Calculated properties

We ran HISS on an N dangling bond (backed by three Ga) with added OH near the interface of Al2O3 on GaN(0001) (1.3 Å into the GaN from interface 2, the N face, (000-1), of GaN against Al2O3) (remark: one site in one model; shallow levels aren't counted; a lower structure may be missing; its depth differs with its charge) and found that its charge state with the lowest formation energy at every Fermi level in the GaN gap is 0.00 e.
We ran r2SCAN on a Si dangling bond (backed by three N) with added F near the interface of Si3N4 on GaN(1-100) (5.0 Å into the amorphous Si3N4 from interface 2) (remark: one site in one model; shallow levels aren't counted; a lower structure may be missing) and found that its charge state with the lowest formation energy at every Fermi level in the GaN gap is 0.00 e.